Simulation summary

According to HSE06, graded SiO2/Si(111) interface containing interstitial hydrogen (1.95×10¹⁴ atoms/cm²) (remark: another sort of site lies lower; energies inside the oxide are probably several eV too high; an idealized interface; this method failed its lab check) has an energy difference, interstitial in the Si interior minus principal interface site of 0.16 eV, an energy difference, interfacial interstitial minus principal interface site of 0.00 eV, an E(X_O, interface) − E(X, main interface site) of -0.84 eV and an interstitial energy in the SiO2 interior with respect to the main interface site of 0.64 eV.
According to r2SCAN+rVV10 with HSE06 band edges, SiC (110) (F-43m) contacted by trigonal HfTe2 (0001) (remark: this method failed a lab check: a barrier's change between two metals on one substrate) has an electron barrier height of 0.63 eV and a hole barrier height of 1.59 eV.